First-principles data

compound, symmetry, system, functional, result, experiment
Ga₂Ge₂O₇, "C2/c, No. 15", -, LDA, theoretical electronic band gap 2.36 eV, -
ordered Sn₀.₂₅Si₀.₇₅O₂, "C2/m, No. 12", biaxially strained by -2% in the (010) plane, rigid-ion Morse (force field), V/N 9.0 A^3/atom, -
WC-type niobium mononitride, "P6̄m2, No. 187", +2% biaxial (0001) strain at constant perpendicular cell length, PBEsol, "D(E) averaged from about 0.2 eV below to about 0.2 eV above EF 0.129 states/eV per atom; ΔE vs. the undeformed cell 20.51 meV/atom; average in-plane normal stress (+ tensile, − compressive) 15.03 GPa", -
RhPt, "P6̄m2, No. 187", under 8 GPa pressure, PBEsol, a-axis length 2.693 Å; c 4.449 Å; density 17.70 g/cm^3; mean nearest-neighbor separation 2.693 Å; ⟨d⟩ from the Rh site to its 12 NNs 2.704 Å, -
gallium(III) phosphide (GaP), "R3̄m, No. 166", -, PET-OMAD-S (machine-learned potential), Hill shear modulus 42.55 GPa; E_VRH 106.8 GPa; energy relative to zinc blende 121.2 meV/atom; Voigt-Reuss-Hill Poisson ratio ν_VRH 0.255; Vickers hardness HV from an empirical formula 6.426 GPa; longitudinal wave velocity of the polycrystalline aggregate 5.579 km s⁻¹, "GaP (F-43m): shear modulus = 56 GPa (polycrystal, 298 K), Young's modulus = 140 GPa, longitudinal speed of sound = 6.3 km/s; GaP (zincblende, F-43m): Poisson's ratio = 0.307, Knoop hardness = 964 kgf/mm², or 9.45 GPa"
CuSnO₂, -, "nanosheet, isotropic in-plane strain of +0.75%", PBE, ΔE vs. the undeformed cell 1.011 meV/atom, -
RuRh, "C2, No. 5", biaxially strained by +1% in the (010) plane, LDA, D(E) averaged from about 0.2 eV below to about 0.2 eV above EF 1.001 states/eV per atom, -
bismuth scandate (BiScO₃), "R3c, No. 161", fixed BiFeO₃ cell, HSE06, theoretical Eg^dir 4.117 eV, -
Ta₅TiC₃Si₃, "Cm, No. 8", -, PBEsol, V/N 13.6 A^3/atom, -
HfSi₅N₈, "I4̄, No. 82", -, PBE+rVV10L, V/N 10.6 A^3/atom, -
ordered Si₀.₅Ge₀.₃₇₅Sn₀.₁₂₅, "Pm, No. 6", biaxially strained by -2% in the (001) plane, HSE06, theoretical Eg^dir 0.451 eV, -
MnFePtNi₉, "Amm2, No. 38", biaxially strained by +2.4% in the (001) plane, PBEsol, largest Pt–ligand distance in the first coordination shell 2.572 Å; perpendicular strain ε⊥ along the (001) normal -1.562 %, -